Simulation summary

Q: What does r2SCAN-D4/SMD//B3LYP-D4 give for the aqueous cleavage of the Ti-O bond of Ti(OH)3-OTi(OH)3 (a cluster model of TiO2) by H3PO4 (2 further explicit waters, etchant at 1 mol/L, a path on which the metal first binds the new group) (remark: this method missed its lab check; B3LYP-D4 and ωB97M-V disagree, so the saddle may be misplaced; the metal has fewer neighbors than in many solids, so may react far more easily than its film; the metal may hold too few waters; ωB97M-V's barriers on metals are below measured ones; forms with a further bridge, which can be much lower, were left out)?
A: The Gibbs free energy barrier at 25 °C (largest rise from the reactants or any preceding minimum, including off-path minima) is 56.2 kJ mol⁻¹ and the decadic logarithm of the Eyring–Polanyi rate per bond in s⁻¹ at 25 °C with etchant at 1 mol dm⁻³ is 2.9.

Q: What does HSE06 on r2SCAN geometries give for MgZnO₂ (Pmc21) with Mo replacing 6.25% of the Mg atoms, i.e. 1.3×10²¹ Mo atoms per cm³ (ordered alloy, periodic array of neutral dopants, at the undoped r2SCAN lattice, site symmetry 1, no spin-orbit coupling) (remark: not checked against measurements)?
A: The calculated energy gap of the pure host crystal is 3.844 eV.

Task: estimate the r2SCAN+rVV10 result for NaCl-type ZnO with Y on 4.17% of cation sites, compensated by 2.08% cation-site vacancies (relaxed lattice parameters and positions (zero stress), one Zn₄₅Y₂O₄₈ SQS, no configurational averaging) (remark: not checked against measurements).
Answer: a lattice parameter 4.280 Å

Task: estimate the HSE06 result for interstitial H near the interface of SiO₂ on the polar faces of Al₀.₂₅Ga₀.₇₅N (2.4 Å into the amorphous SiO2 from interface 1, the metal face, (0001), of Al0.25Ga0.75N against SiO2, bonded to 1 O at charge +1, bonded to 1 Al + 1 Si at charge -1) (remark: one site in one model; its depth differs with its charge).
Answer: M_tot (spin) for charge state -1 0.00 μ_B, shortest bond distance from the H atom, to a neighbouring Si, charge state -1 1.645 Å and IAO charge of the H atom, charge state -1 -0.24 e

Q: What does optB88-vdW//rev-vdW-DF2 give for O* on Mo(321) with 7.8 pre-adsorbed O* per nm² (1.67 nm² of surface per periodic cell) (remark: the same calculation in rev-vdW-DF2 missed its lab check on clean surfaces; the layer rearranges into a higher form than its reference, and a lower one may exist; the clean surface's cell may differ in width)?
A: The ΔE_ads relative to the clean surface (positive = weaker adsorption) is 0.36 eV.

Q: What does HSE06 give for interstitial O near the interface of Al2O3 on cation-terminated In0.5Ga0.5As(001) (0.7 Å into the In0.5Ga0.5As from interface 2, the lower cation-terminated (001) face of In0.5Ga0.5As against Al2O3, bonded to 1 As + 1 In at charge +2, bonded to 1 Al + 1 Ga + 1 In at charge -2, Fermi level at the VBM of In0.5Ga0.5As, against O2 molecules) (remark: one site in one model; includes a wider rearrangement of the stack; the defect moves or rebonds away from this site; a charge may be bound only by the small cell; its depth differs with its charge; not checked against measurements)?
A: The formation energy, charge state -2 is -0.20 eV.

Q: What does r2SCAN molecular dynamics give for one impact of a neutral 35 eV Ar atom on bare amorphous Al2O3 (incident along the normal, on a line that passes 0.79 Å from O 0.6 Å below the top and 0.88 Å from Al 1.2 Å below the top, slab at 0 K, at the moment of the greatest force on the projectile) (remark: one trajectory, not a mean; a learned potential made the glass)?
A: The F_net on the projectile is 39.0 eV/Å, the internuclear distance between the projectile and the closest Al atom is 1.54 Å, the instantaneous penetration depth of the projectile from the topmost host atom (negative above it) is 0.00 Å and the kinetic energy of the projectile is 6.39 eV.

Q: What does rev-vdW-DF2//r2SCAN+rVV10 give for the etch step F(g) → F (on the site's own Si), with the surface's Si-Si (the named bond) parted (the first reaction of F• near the Si-Si back bond of (*Si)2SiCl2; once the site has reacted with 1 Cl2) on Si(100)-(2×1), with one Cl on each dimer atom (1.18 nm² cell) (remark: not checked against measurements; includes the strain of a crowded layer; its electronic state is in doubt)?
A: The reaction energy from the separated reactants to the product is -4.58 eV.

Q: What does RPBE//rev-vdW-DF2 give for splitting of chemisorbed AlI₂ into adsorbed AlI and an iodine adatom on Al-terminated NiAl(100) (remark: an adsorbate has partly split; the top lies below the separated reactants or products)?
A: The activation energy from the adsorbed reactant is -0.11 eV.

Task: estimate the r2SCAN+rVV10 result for a Cl atom (in Cl4Nb; bonded to Nb) of reacted NbCl5 (split into Cl4Nb (on Ir and O) and Cl (on Ir)) on (2×2) phase of fcc-site O on Ir(111) at 1/4 ML coverage (adsorbed at a surface density of 0.98 × 10¹⁴ per cm²) (remark: other products may be lower).
Answer: bond length d(Cl-Nb) 2.32 Å and vertical position with respect to the top non-H surface atom prior to adsorption 3.4 Å

Task: estimate the HSE06 on r2SCAN geometries result for an O atom (bonded to 3 In and 1 Ga at 2.07 to 2.19 Å) in a-In-Ga-O (cation ratio In:Ga = 1:1) (non-defective cell, melt-quench realization 8) (remark: such values missed their lab check; a learned potential made the glass).
Answer: ¹⁷O NMR quadrupolar coupling parameter C_Q 1.90 MHz

Task: estimate the RPBE ΔSCF on r2SCAN+rVV10 geometries result for a C atom (bonded to 2 C and N; one of 2 alike) of intact adsorbed benzotriazole on bare NiSi(010), in the setting Pnma, whose b is the shortest axis (coverage 0.89 per nm²) (remark: not checked against measurements; the thin slab distorts; the surface is metastable, as it has a lower form).
Answer: core-level C 1s binding-energy shift (relative to C bonded to N and 2 C in gaseous benzotriazole, a mean over 2 such atoms, after adding the adsorbate-free surface's work function) -1.33 eV

Q: What does GGA-PBEsol give for the band of the Al-O stretch of OH bonded to Al (2 modes per cell) at the reacting site after the step O-H* + MoO2Cl2 → O-MoO2Cl* + HCl on AlN(10-10) passivated with one OH group on every outermost Al and one H atom on every outermost N (cell covering 0.9 square nanometres) (remark: the product may have lower forms)?
A: The mean harmonic wavenumber weighted by IR intensity is 752 cm-1.

Q: What does r²SCAN give for a Ga atom (neighbours O at 1.80, 1.87, 1.89 and 1.89 Å; nearest metal Zn at 2.96 Å; 3.85 Å from the defect) at interstitial H (charge +1; as a hydroxyl; nearest metals Zn at 2.4 Å, Zn at 2.5 Å, Ga at 2.6 Å, Zn at 2.7 Å and Ga at 3.4 Å) in a-Ga-Zn-O (cation ratio Ga:Zn = 1:2) (remark: such values missed their lab check; a learned potential made the glass; includes a lasting rearrangement of the glass)?
A: The C_Q (e²qQ/h) of ⁷¹Ga is -11.9 MHz and the η (EFG) is 0.86.

Task: estimate the HSE06-D3(BJ)//r2SCAN+rVV10 result for the etch step (*O)3Si(OCH3) + HF(g) + HF(g) → (*O)2SiF(OCH3) + *OH + HF(g) (HF breaking the Si-O back bond, with a second HF as the proton's relay) on α-cristobalite SiO₂(101) with 4.9 OCH₃ per 100 Å² (computational cell spanning 1.63 nm² in the surface plane) (remark: not checked against measurements).
Answer: total binding energy of the two coadsorbed reactants relative to the free molecules and surface (negative if bound) -0.92 eV, net energy change from isolated reactants to isolated products 0.50 eV, reaction energy E_rxn (separated reactants to separated products, best of the sites sampled) -0.26 eV and reaction energy from separated reactants to adsorbed products 0.14 eV

Q: What does r2SCAN ΔSCF on r2SCAN+rVV10 geometries give for a Cl atom (in Cl4Si2; bonded to Si; one of 4 alike) of the adsorbed product of the step N-Si(SiCl3)Cl2* + H → N-Si(SiCl3)Cl* + HCl (earlier: Si2Cl6 binds at N-H and loses Cl as HCl; SiCl3 = trichlorosilyl) on NH₂- and NH-covered beta-phase Si₃N₄(0001) (6.0 and 6.0 per nm², respectively) (adsorbed at a surface density of 0.67 × 10¹⁴ per cm²) (remark: its lab check passed, but had no case like this; the product may have lower forms)?
A: The binding energy Eb of the chlorine 2p3/2 level with respect to the vacuum level of the surface without adsorbates (calibrated to one measured line) is 204.53 eV.

Q: What does ωB97X-D3(BJ) give for the reactant complex of the gas-phase abstraction Ti(CH3)2Cp2 + O → Ti(CH2)(CH3)Cp2 + OH (triplet)?
A: The entropy with respect to the infinitely separated reactants (298 K, 1 bar) is -106.9 J/(mol K), the Hirshfeld charge of the first reactant fragment is -0.04 e and the α minus β electron population on the first reactant's atoms is 0.05.

Q: What does HSE06 on r2SCAN geometries give for an O atom (bonded to 4 Zn; 3.91 Å from the defect) at an O vacancy with one H 3.9 Å away (charge -1; as H on metal; the missing O was bonded to 1 In and 3 Zn; the metals nearest to the vacant site are In at 1.7 Å, Zn at 1.8 Å, In at 2.4 Å, In at 2.5 Å and Zn at 3.2 Å) in amorphous In-Zn oxide (In:Zn = 1:2) (remark: such values missed their lab check; a learned potential made the glass; it may ionize in a larger cell; metals trap two of the electrons, and in HSE06 such forms are almost never as stable as charge +1; includes a lasting rearrangement of the glass)?
A: The ¹⁷O NMR quadrupolar coupling parameter C_Q is -3.19 MHz.

Task: estimate the TASK result for O vacancy with added N near the amorphous Al₂O₃/amorphous InGaZn₄O₇ interface (0.2 Å from interface 1 on the amorphous Al₂O₃ side) (remark: one site in one model; one charge is only metastable; the glass itself may hold the carrier; the passivant doesn't stay bonded at the defect; the defect moves or rebonds away from this site; includes a wider rearrangement of the stack; an unsure charge correction; the same calculation in HSE06 missed its lab check).
Answer: Fermi level above the amorphous InGaZn₄O₇ VBM at which charge states +5 and +4 have equal formation energy -0.04 eV

Task: estimate the optB86b-vdW on r2SCAN geometries result for dissolved In in TiB2 [P6/mmm] (rich limits set by the pure elements or spontaneous vacancies, ignoring other compounds) (remark: not checked against measurements; may not be converged with the cell's size; this route is in doubt).
Answer: Ti-rich equilibrium activation enthalpy of interstitial diffusion, with its most stable site as the zero of energy 9.86 eV and B-rich equilibrium activation enthalpy of interstitial diffusion, with its most stable site as the zero of energy 13.15 eV

Task: estimate the RPBE+D4 result for W diffusion in bulk Ru (remark: the same calculation in r2SCAN missed its lab check).
Answer: W_Ru–V_Ru pair migration barrier 2.44 eV

Task: estimate the B2GP-PLYP-D3(BJ)//ωB97X-D3(BJ) result for the gas-phase dissociative electron attachment e⁻ + SePhCl → SePh⁻ + Cl (remark: not checked against measurements).
Answer: thermodynamic energy threshold E_thr at 0 K 0.23 eV

Q: What does G0W0@ωB97X-D3(BJ)//ωB97X-D3(BJ) give for gaseous Nb(vinyl)Cl4 (name: tetrachloro(vinyl)niobium) (remark: not checked against measurements)?
A: The electron binding energy of occupied level 13, numbered downward from the highest with degenerate levels taken together is 16.3 eV, the electron binding energy of occupied level 14, numbered downward from the highest with degenerate levels taken together is 19.4 eV, the electron binding energy of occupied level 15, numbered downward from the highest with degenerate levels taken together is 24.6 eV, the electron binding energy of occupied level 16, numbered downward from the highest with degenerate levels taken together is 24.7 eV and the electron binding energy of occupied level 17, numbered downward from the highest with degenerate levels taken together is 25.2 eV.

Q: What does HSE06 give for iron at the silicon position in 3C-carborundum (M_tot = 3 μ_B at q = +1, M_tot = 4 μ_B at q = 0) (remark: such values missed their lab check)?
A: The FWHM at 0 K of the luminescence from electron capture by a centre of charge +1 is 0.36 eV.